[DFT-r2SCAN] ZnIr2Zr2 in Immm, No. 71: net magnetic moment = 0.00 μB per atom
[DFT-PBE] Re3Mo9Hf4Y2 in P-3m1, No. 164: net magnetic moment = 0.00 μB per atom
[DFT-r2SCAN] Th2AuN2 in I4/mmm, No. 139: net magnetic moment = 0.00 μB per atom
[DFT-r2SCAN] AuLi2Na in Fm-3m, No. 225: net magnetic moment = 0.00 μB per atom
[DFT-r2SCAN] NbSrN2 in R-3m, No. 166: net magnetic moment = 0.00 μB per atom
[DFT-r2SCAN] Ti4Cd5N3 in P63/mmc: net magnetic moment = 0.00 μB per atom
[DFT-r2SCAN] chalcopyrite BeSiAs2: net magnetic moment = 0.00 μB per atom
[DFT-r2SCAN] NpO3 (neptunium trioxide) in Pnma, No. 62: net magnetic moment = 0.00 μB per atom
[DFT-r2SCAN] Ga2CoEr in Cmcm, No. 63 (remark: 4f moments left out): net magnetic moment = 0.00 μB per atom
[r²SCAN+rVV10] K2PtCl4 (potassium tetrachloroplatinate) in P4/mmm, No. 123: net magnetic moment = 0.00 μB per atom
[r²SCAN+rVV10] Y2O5Se in P21/m, No. 11: net magnetic moment = 0.00 μB per atom
[DFT-r2SCAN] WTiB4 in P6/mmm, No. 191: net magnetic moment = 0.00 μB per atom
[r²SCAN+rVV10] HgMgRb4F8 in Cmmm, No. 65: net magnetic moment = 0.00 μB per atom
[DFT-r2SCAN] IrNdGe3 in I4mm, No. 107 (remark: 4f moments left out): net magnetic moment = 0.00 μB per atom
[r²SCAN+rVV10] SnThF8 in P4bm, No. 100: net magnetic moment = 0.00 μB per atom
[r²SCAN+rVV10] BaLaAu in P63mc: net magnetic moment = 0.08 μB per atom